Computed values

Q: What does PBEsol give for orthorhombic ordered MgSe0.5S0.5 in #42?
A: The volume per atom is 30.6 Å³ per atom.

As measured, FeGe2 (I4/mcm) has an ordered moment of 1 μB (for Fe, 4.2 K, approximate).
Q: What does r²SCAN+rVV10 give for FeGe2 in I4/mcm?
A: The average DOS within approximately ±0.4 eV of the Fermi level is 0.400 states/eV per atom, the spin polarization near EF is -5.78 % and the maximum atom-resolved spin moment is 2.006 Bohr magnetons.